Simulation summary

Formula  Symmetry  Theory  Result  expt.
Mg7Pt2C  No. 139  r²SCAN, for the best-conducting or the mean polarisation  energy ħω_pl of the lowest plasma resonance (highest-conductivity or mean polarisation) 8.81 eV  -
demicheleite-(I) (bismuth sulfoiodide)  -  r²SCAN+rVV10  volumetric mass density 6.59 g/cm3  density = 6.6 g/cm³ (paraelectric phase I)
zincblende zinc selenide  No. 216  r2SCAN meta-GGA  heat of formation -0.9 eV atom⁻¹  formation enthalpy = -163 kJ/mol (298 K)
KNaTiO3  No. 15  r²SCAN+rVV10  calculated E_gap 4.2 eV  -
TlAg2Te2  No. 139  r2SCAN meta-GGA  magnetic moment 0.0 μB per atom  -
PdP4S5  No. 11  r²SCAN+rVV10  static εr 7  -
LaGaN2  No. 122  a calculation of effective masses (r²SCAN on HSE06's structure, without spin-orbit coupling)  ⟨mh*⟩ (r²SCAN) 1.64 m_e; m*_DOS,e 1.78 m_e; minimum directional electron effective mass 0.55 m_e; electron effective mass in the heaviest direction 0.98 m_e; energy of the next band above the CBM at the same k-point, relative to the CBM 1.08 eV; hole DOS mass 3.77 m_e  -
KBeScTe3  No. 63  r²SCAN, of the electrons alone, at long wavelengths  index of refraction 2.607; birefringence 0.662  -